Relaxed structures from a DFT study of B on Al's site next to a vacancy of N in AlN (P63mc)

They can include metastable forms, forms that only their symmetry keeps from distorting, and reference structures, such as a clean host or a free molecule. Many lattices were held, and may come from another functional. Learned potentials proposed many of the starting structures, and made any amorphous part.

A supercell with the defect (35 Al, 1 B and 35 N atoms, net moment 1 μB), relaxed in r2SCAN:
71
Lattice="-7.7678 -2.6908 -4.9789 7.7678 2.6908 -4.9789 4.6607 -8.0725 4.9789" pbc="T T T"
N 1.55 -0.893 -8.071
N -1.533 -0.881 -8.05
Al 0.003 -1.794 -7.453
N -1.573 -4.496 -5.579
N 1.518 -4.522 -5.562
N 4.624 -4.441 -5.579
N -3.12 -1.798 -5.574
N -0.036 -1.806 -5.556
N 4.719 0.731 -5.47
Al 1.548 -6.306 -4.967
Al 4.647 -6.259 -4.985
Al -3.118 -3.593 -4.962
Al -0.025 -3.603 -4.974
Al 3.048 -3.524 -5.038
Al 1.589 -0.978 -5.036
Al -1.573 -0.901 -4.962
Al 6.242 1.775 -4.964
B 4.889 -0.762 -4.829
N 4.736 -0.85 -3.227
N -4.664 -6.292 -3.097
N -1.558 -6.258 -3.058
N 1.555 -6.276 -3.068
N 4.665 -6.268 -3.082
N 7.79 -6.292 -3.057
N -3.158 -3.618 -3.055
N -0.032 -3.595 -3.066
N 3.105 -3.561 -3.123
N 6.216 -3.582 -3.067
N -1.568 -0.918 -3.055
N 1.579 -0.905 -3.123
N 7.785 -0.888 -3.076
Al 3.16 -1.763 -2.573
Al -3.11 -7.176 -2.499
Al -0.007 -7.166 -2.478
Al 3.112 -7.168 -2.482
Al 6.22 -7.177 -2.497
Al 1.545 -4.47 -2.505
Al 4.656 -4.474 -2.502
Al 7.769 -4.496 -2.48
Al 0.014 -1.795 -2.501
Al 6.23 -1.78 -2.507
Al 9.317 -1.801 -2.482
Al 4.684 0.908 -2.503
Al -4.711 -4.519 -2.435
Al -1.603 -4.46 -2.43
Al -3.106 -1.85 -2.427
N -1.557 -9.846 -0.595
N 3.1 -7.178 -0.579
N 6.24 -7.227 -0.599
N -0.036 -7.136 -0.574
N 1.539 -4.471 -0.602
N 4.662 -4.501 -0.596
N 7.774 -4.542 -0.574
N 10.871 -4.5 -0.588
N 0.029 -1.779 -0.601
N 3.128 -1.782 -0.648
N -1.669 -4.353 -0.495
Al -0.003 -8.952 0.007
Al 7.799 -6.358 0.022
Al 1.544 -6.264 0.003
Al 4.673 -6.303 -0.004
Al -1.606 -6.212 0.019
Al -0.006 -3.556 0.01
Al 3.107 -3.578 -0.025
Al 6.218 -3.602 0.005
Al 1.577 -0.887 -0.019
N 1.551 -6.283 1.903
N 4.666 -6.288 1.899
N 7.777 -6.276 1.914
Al 3.102 -7.186 2.49
Al 6.224 -7.181 2.48

A supercell with the defect (35 Al, 1 B and 35 N atoms, net moment 1 μB), relaxed in HSE06:
71
Lattice="-7.7678 -2.6908 -4.9789 7.7678 2.6908 -4.9789 4.6607 -8.0725 4.9789" pbc="T T T"
N 1.55 -0.894 -8.072
N -1.533 -0.881 -8.05
Al 0.003 -1.795 -7.453
N -1.574 -4.496 -5.579
N 1.518 -4.523 -5.562
N 4.622 -4.439 -5.579
N -3.121 -1.799 -5.575
N -0.036 -1.805 -5.555
N 4.72 0.721 -5.466
Al 1.548 -6.307 -4.967
Al 4.647 -6.259 -4.986
Al -3.118 -3.593 -4.962
Al -0.025 -3.603 -4.974
Al 3.048 -3.524 -5.038
Al 1.59 -0.979 -5.036
Al -1.574 -0.902 -4.962
Al 6.243 1.773 -4.964
B 4.897 -0.757 -4.826
N 4.739 -0.849 -3.235
N -4.664 -6.292 -3.098
N -1.559 -6.257 -3.057
N 1.555 -6.276 -3.067
N 4.665 -6.268 -3.082
N 7.79 -6.293 -3.056
N -3.159 -3.619 -3.055
N -0.033 -3.596 -3.065
N 3.105 -3.56 -3.123
N 6.216 -3.582 -3.067
N -1.569 -0.919 -3.054
N 1.58 -0.905 -3.124
N 7.785 -0.888 -3.076
Al 3.162 -1.761 -2.575
Al -3.111 -7.176 -2.501
Al -0.007 -7.165 -2.478
Al 3.112 -7.168 -2.482
Al 6.22 -7.177 -2.498
Al 1.545 -4.47 -2.506
Al 4.656 -4.473 -2.502
Al 7.769 -4.496 -2.48
Al 0.015 -1.795 -2.501
Al 6.23 -1.779 -2.508
Al 9.318 -1.8 -2.482
Al 4.685 0.908 -2.504
Al -4.712 -4.52 -2.437
Al -1.605 -4.459 -2.428
Al -3.106 -1.852 -2.425
N -1.557 -9.846 -0.595
N 3.099 -7.178 -0.579
N 6.24 -7.23 -0.6
N -0.038 -7.134 -0.573
N 1.538 -4.471 -0.602
N 4.662 -4.502 -0.596
N 7.774 -4.545 -0.573
N 10.871 -4.501 -0.588
N 0.029 -1.778 -0.602
N 3.129 -1.782 -0.65
N -1.678 -4.347 -0.491
Al -0.004 -8.951 0.007
Al 7.8 -6.362 0.023
Al 1.543 -6.263 0.003
Al 4.673 -6.303 -0.005
Al -1.61 -6.21 0.02
Al -0.007 -3.555 0.01
Al 3.107 -3.578 -0.026
Al 6.218 -3.602 0.004
Al 1.577 -0.886 -0.021
N 1.551 -6.283 1.903
N 4.666 -6.289 1.898
N 7.777 -6.276 1.914
Al 3.102 -7.187 2.49
Al 6.224 -7.181 2.479

A supercell with the defect (35 Al, 1 B and 35 N atoms, net moment 1 μB), relaxed in PBEsol:
71
Lattice="-7.7678 -2.6908 -4.9789 7.7678 2.6908 -4.9789 4.6607 -8.0725 4.9789" pbc="T T T"
N 1.545 -0.891 -8.082
N -1.533 -0.883 -8.049
Al 0.006 -1.796 -7.452
N -1.575 -4.496 -5.576
N 1.524 -4.513 -5.558
N 4.622 -4.44 -5.581
N -3.118 -1.8 -5.57
N -0.021 -1.804 -5.55
N 4.711 0.701 -5.461
Al 1.55 -6.302 -4.967
Al 4.645 -6.259 -4.988
Al -3.121 -3.595 -4.959
Al -0.025 -3.603 -4.972
Al 3.058 -3.504 -5.044
Al 1.615 -0.977 -5.038
Al -1.567 -0.902 -4.96
Al 6.239 1.771 -4.964
B 4.912 -0.745 -4.806
N 4.741 -0.847 -3.236
N -4.664 -6.299 -3.112
N -1.558 -6.257 -3.057
N 1.555 -6.276 -3.067
N 4.663 -6.268 -3.084
N 7.791 -6.292 -3.056
N -3.168 -3.623 -3.053
N -0.039 -3.598 -3.063
N 3.104 -3.561 -3.124
N 6.215 -3.581 -3.065
N -1.573 -0.921 -3.051
N 1.579 -0.904 -3.122
N 7.783 -0.891 -3.079
Al 3.164 -1.76 -2.581
Al -3.112 -7.178 -2.505
Al -0.007 -7.165 -2.477
Al 3.112 -7.169 -2.482
Al 6.219 -7.178 -2.502
Al 1.544 -4.47 -2.51
Al 4.654 -4.474 -2.504
Al 7.768 -4.495 -2.479
Al 0.014 -1.795 -2.504
Al 6.23 -1.778 -2.502
Al 9.32 -1.797 -2.482
Al 4.687 0.909 -2.496
Al -4.724 -4.529 -2.443
Al -1.611 -4.461 -2.428
Al -3.11 -1.856 -2.425
N 3.129 -1.782 -0.656
N -1.557 -9.843 -0.596
N 3.099 -7.179 -0.578
N 6.243 -7.228 -0.602
N -0.04 -7.131 -0.571
N 1.532 -4.472 -0.607
N 4.663 -4.504 -0.599
N 7.776 -4.544 -0.572
N 10.87 -4.503 -0.59
N 0.024 -1.782 -0.604
N -1.705 -4.344 -0.488
Al -0.003 -8.949 0.008
Al 7.801 -6.36 0.024
Al 1.543 -6.262 0.003
Al 4.675 -6.306 -0.007
Al -1.612 -6.211 0.02
Al -0.014 -3.559 0.007
Al 3.105 -3.58 -0.035
Al 6.219 -3.604 0.005
Al 1.575 -0.887 -0.027
N 1.55 -6.281 1.905
N 4.666 -6.291 1.897
N 7.779 -6.276 1.917
Al 3.101 -7.187 2.488
Al 6.224 -7.182 2.479

A supercell with the defect (35 Al, 1 B and 35 N atoms, net moment 1 μB), relaxed in RPBE:
71
Lattice="-7.7678 -2.6908 -4.9789 7.7678 2.6908 -4.9789 4.6607 -8.0725 4.9789" pbc="T T T"
N 1.551 -0.893 -8.072
N -1.533 -0.883 -8.05
Al 0.006 -1.796 -7.451
Al 3.051 -1.832 -7.394
N -1.575 -4.496 -5.577
N 1.522 -4.515 -5.558
N 4.621 -4.436 -5.58
N -3.119 -1.801 -5.572
N -0.025 -1.804 -5.551
N 4.711 0.708 -5.466
Al 1.55 -6.303 -4.967
Al 4.645 -6.256 -4.988
Al -3.121 -3.595 -4.957
Al -0.025 -3.602 -4.973
Al 3.053 -3.496 -5.049
Al 1.619 -0.987 -5.045
Al -1.569 -0.902 -4.961
Al 6.239 1.771 -4.966
B 4.886 -0.762 -4.824
N 4.734 -0.852 -3.238
N -4.663 -6.292 -3.099
N -1.558 -6.257 -3.058
N 1.556 -6.275 -3.066
N 4.664 -6.268 -3.083
N 7.792 -6.291 -3.057
N -3.166 -3.622 -3.05
N -0.037 -3.598 -3.063
N 3.104 -3.558 -3.128
N 6.216 -3.582 -3.065
N -1.571 -0.92 -3.052
N 1.582 -0.906 -3.127
N 7.783 -0.89 -3.078
Al 3.163 -1.761 -2.575
Al -3.111 -7.177 -2.503
Al -0.006 -7.165 -2.478
Al 3.112 -7.169 -2.482
Al 6.22 -7.176 -2.5
Al 1.546 -4.468 -2.51
Al 4.653 -4.473 -2.504
Al 7.769 -4.494 -2.48
Al 0.016 -1.795 -2.505
Al 6.228 -1.779 -2.505
Al 9.319 -1.796 -2.48
Al 4.686 0.906 -2.501
Al -1.608 -4.461 -2.429
Al -3.109 -1.853 -2.426
N 3.128 -1.782 -0.653
N -1.558 -9.845 -0.595
N 3.099 -7.179 -0.578
N 6.244 -7.232 -0.6
N -0.04 -7.132 -0.572
N 1.536 -4.47 -0.605
N 4.661 -4.504 -0.597
N 7.775 -4.544 -0.572
N 10.87 -4.503 -0.589
N 0.027 -1.78 -0.603
N -1.697 -4.349 -0.491
Al -0.003 -8.95 0.006
Al 7.801 -6.36 0.022
Al 1.544 -6.262 0.002
Al 4.676 -6.307 -0.007
Al -1.61 -6.211 0.019
Al -0.012 -3.558 0.006
Al 3.106 -3.577 -0.027
Al 6.218 -3.603 0.004
Al 1.578 -0.887 -0.02
N 1.551 -6.28 1.904
N 4.666 -6.29 1.898
N 7.779 -6.276 1.916
Al 3.101 -7.186 2.488
Al 6.225 -7.183 2.478
